- TlAs2O6 (P-31m): r2SCAN computed band gap 0.00 eV
- SrBaNa₃N (P2₁/m): r2SCAN computed band gap 0.00 eV
- Cu₂Ca₃LiAs₃ (Amm2): r2SCAN computed band gap 0.59 eV
- Li3Sn (R-3m): r2SCAN computed band gap 0.00 eV
- TlHf₂S (P6̄m2): r2SCAN computed band gap 0.00 eV
- CaSr₄BaO₆ (C2/m): HSE06 computed band gap 4.43 eV
- BiCs₂Br₆ (Fm3̄m): r²SCAN+rVV10 computed band gap 0.00 eV
- GaBeAu₂Ca (P4/nmm): r2SCAN computed band gap 0.00 eV
- PtRb₂H₃At₃ (P31m): HSE06 computed band gap 3.64 eV
- CaNa₂SiO₄ (I4̄): r2SCAN computed band gap 4.15 eV
- YZn3N3 (P63/mmc): DD-r²SCANH with spin-orbit coupling computed band gap 1.90 eV
- Na3GeS3 (R-3): HSE06 computed band gap 3.29 eV
- MgBaH₄ (Cmcm): HSE06 computed band gap 3.25 eV
- Ga₂Te₁₁N₂H₄ (P1): HSE06+D3 computed band gap 1.16 eV
- Al₂Cs₂As₂O₇ (Imm2): DD-r²SCANH with spin-orbit coupling computed band gap 6.52 eV
- Cd₂LaTlSe₄ (R3̄m): r²SCAN+rVV10 computed band gap 1.10 eV
- BiMnNa (P4/nmm): HSE06 computed band gap 1.11 eV
- Ca₂RbSb₃O₁₀ (P4/mmm): HSE06 computed band gap 1.72 eV
- InFeSe₂ (C2/m): r²SCAN+rVV10 computed band gap 0.68 eV
- ZnNa₂SiS₄ (C2): HSE06 computed band gap 4.34 eV
- MoTa₂Zr (Fm3̄m): r²SCAN+rVV10 computed band gap 0.00 eV
- Tl3TaS4 (I-43m): HSE06 computed band gap 3.27 eV [experimental value: optical gap 2.6 eV (optical transmittance edge)]
- PtK₂Br₆ (I4/m): r2SCAN computed band gap 1.65 eV
- CaTa2(BO3)4 (P-1): HSE06 computed band gap 5.66 eV